Computed values

With DFT (LDA), we obtain for the (11-20) surface of Ga2Al2SbAs3 in R3m (4.1 Å thick) an electron affinity of 3.76 eV.